First-principles data

Task: estimate the HSE06 with r²SCAN's spin-orbit shift result for monolayer PtSTe stacked on monolayer MoTeS.
Answer: calculated band gap Eg of MoTeS 1.490 eV and calculated band gap Eg of PtSTe 1.230 eV

Task: estimate the HSE06 with r²SCAN's spin-orbit shift result for WSSe on PtTeS (remark: unreliable, as it has next to no gap).
Answer: calculated band gap Eg of PtTeS 1.230 eV and calculated band gap Eg of WSSe 1.904 eV

Task: estimate the HSE06 with r²SCAN's spin-orbit shift result for GeSe on InSe.
Answer: calculated band gap Eg of InSe 2.388 eV and calculated band gap Eg of GeSe 1.819 eV

Q: What does HSE06 with r²SCAN's spin-orbit shift give for monolayer PtSSe stacked on monolayer PtTe₂?
A: The calculated band gap Eg of PtTe₂ is 0.646 eV and the calculated band gap Eg of PtSSe is 2.111 eV.

Task: estimate the HSE06 with r²SCAN's spin-orbit shift result for HfNCl on GaGeTe.
Answer: calculated band gap Eg of GaGeTe 1.585 eV and calculated band gap Eg of HfNCl 3.373 eV

Q: What does HSE06 with r²SCAN's spin-orbit shift give for monolayer SbI₃ stacked on monolayer MoTe₂?
A: The calculated band gap Eg of MoTe₂ is 1.367 eV and the calculated band gap Eg of SbI₃ is 2.416 eV.

Task: estimate the HSE06 with r²SCAN's spin-orbit shift result for monolayer PtS₂ stacked on monolayer PtSSe.
Answer: calculated band gap Eg of PtSSe 2.111 eV and calculated band gap Eg of PtS₂ 2.621 eV

Q: What does HSE06 with r²SCAN's spin-orbit shift give for monolayer PbFI stacked on monolayer WS₂?
A: The calculated band gap Eg of WS₂ is 2.044 eV and the calculated band gap Eg of PbFI is 2.774 eV.